DFT results

We ran r2SCAN+rVV10 on C₁₆H₁₈O₈Zn [C2, #5] and found that its hole mass (along b) is 2.5 m_e and its hole mass (along a) is 17 m_e.
We ran r2SCAN meta-GGA on TiZn₂Ge [P4/mmm, #123] and found that its elastic constant (C11) is 222 GPa, its elastic constant (C12) is 80.2 GPa, its elastic constant (C13) is 66.3 GPa, its elastic constant (C33) is 195 GPa, its elastic constant (C44) is 72.8 GPa and its elastic constant (C66) is 64.4 GPa.
We ran r2SCAN meta-GGA on Ba₂Pd₄Sn₃Sb [P-4m2, #115] and found that its unscreened plasma energy of free electrons is 3.81 eV, its least unscreened plasma energy over polarisations is 2.32 eV, its lowest plasmon is 11.38 eV, its plasmonic quality −ε1/ε2 at 633 nm is 0.79, its sunlight absorbed by an opaque piece is 39 % and its daylight through a 10 nm film is 45 %.
When C10H13ClN4O5S2 [P-1] is calculated with r2SCAN+rVV10, the nearest neighbours (H–N) is 1.02 Å, the nearest neighbours (C–H) is 1.08 Å, the nearest neighbours (C–O) is 1.25 Å, the nearest neighbours (C–N) is 1.30 Å, the nearest neighbours (C–C) is 1.38 Å and the nearest neighbours (O–S) is 1.44 Å.